MACE-MPA-0 (machine-learned potential) predicts that Co2PtNi2Al5 (P4mm, no. 99) (P4mm chemical order, 27% hetero-pairs) has an energy relative to the P4mm ordering with 9% unlike pairs of 2.164 meV per atom.